First-principles data

| Crystal | Symmetry | Functional | Remark | Net moment [μB/atom] |
|---|---|---|---|---|
| HgF₂ (mercury fluoride) | P4/nmm | PBE | - | 0.00 |
| NaLaS₄ (sodium lanthanum sulfide) | I422 | r2SCAN | - | 0.00 |
| CaSm3C | R3m | r2SCAN | 4f moments left out; the magnetic order is undecided | 0.20 |
| EuYbPCl | P3̄m1 | r2SCAN | the magnetic order is undecided | 1.75 |
| AgGaTe₂ (silver gallium telluride) | P4̄m2 | r2SCAN+rVV10 | - | 0.00 |
| intermetallic Y₃Sn | Pm3̄m | PBE | - | 0.00 |
| Sr₂SbAs | P31m | r2SCAN | - | 0.00 |
| EuNi5P3 | Cmcm | PBE | - | 0.00 |
| intermetallic Cs₂HgSn | P6̄2m | r2SCAN | - | 0.00 |
| NaLi(BF₄)₂ | C2/m | PBE | - | 0.00 |
| Ba₃Mo₂O₅N₂ | I4/mmm | r2SCAN | - | 0.00 |
| MnCrTeO₆ | Pc | r2SCAN+U | - | 0.11 |
| SrPbI2F2 | P4/nmm | HSE06+D3 | - | 0.00 |
| KMn₄PCl₆ | F4̄3m | r2SCAN+U | - | 0.00 |
| ZrRh2Si2 | I4/mmm | r2SCAN | - | 0.00 |
| ThU2O6 | Immm | r2SCAN | - | 0.00 |
| intermetallic HfCo₅ | P6/mmm | r2SCAN | - | 1.25 |
| Mn5Co3N | P4/mmm | r2SCAN | - | 1.47 |
| Be₂CoO₃ (beryllium cobalt oxide) | Cmc2₁ | r2SCAN+U | - | 0.00 |
| bcc Sn | - | r2SCAN | - | 0.00 |
| Cs₄SnF₆ (cesium tin fluoride) | Imm2 | rVV10 | - | 0.00 |
| MnIr₂S₄ (manganese iridium sulfide) | Fd3̄m | r2SCAN | - | 0.00 |
| RaBaPbTeO₆ | R3 | HSE06 | - | 0.00 |
| LiAc2TaO6 | P21/c | PBEsol | - | 0.00 |